Simulation summary

Within r²SCAN, FeTh (Cmcm) is found to have a r2SCAN saturation magnetization μ_0M_s of 0.00 T.
Co3Pt4Sb (I4/mmm) was studied in r²SCAN, where its r2SCAN saturation magnetization μ_0M_s equals 0.00 T.